At the r²SCAN with spin–orbit coupling level, conduction-band electrons in Rb<sub>4</sub>OBr<sub>2</sub> (I4/mmm) (remark: The undoped crystal's own electrons and holes change the coefficient by 10 μV/K or more up to 10¹⁸ per cm³ at 900 K, and the second set's often at heavier doping and lower temperature too. Those values hang on the gap, and on giving electrons and holes the same relaxation time. r2SCAN usually makes a gap too narrow. HSE06 gives these bands a gap of 1.71 eV) shows a thermopower at 600 K for a doping level of 1e+18 cm⁻³ of -469 uV/K, a thermopower at 600 K for a doping level of 1e+19 cm⁻³ of -275 uV/K and a thermopower at 600 K for a doping level of 1e+20 cm⁻³ of -108 uV/K.

At the r²SCAN+rVV10 level, K<sub>2</sub>Se<sub>2</sub> (P-62m) (remark: without LO-TO splitting) shows a maximum zone-center phonon frequency (no LO-TO splitting) of 267 1/cm.

According to r²SCAN+rVV10 and r²SCAN, BaSrMgBi2 (Cmc21) has an elastic tensor component C<sub>44</sub> of 14.5 GPa, an elastic tensor component C<sub>55</sub> of 25.5 GPa and an elastic tensor component C<sub>66</sub> of 32.5 GPa.

At the HSE06 with spin–orbit coupling level, electrons in SrTiV2O8 (C2/m) shows a thermopower at 600 K for a doping level of 1e+18 cm⁻³ of -635 uV/K, a thermopower at 600 K for a doping level of 1e+19 cm⁻³ of -437 uV/K, a thermopower at 600 K for a doping level of 1e+20 cm⁻³ of -242 uV/K and a thermopower at 600 K for a doping level of 1e+21 cm⁻³ of -68 uV/K.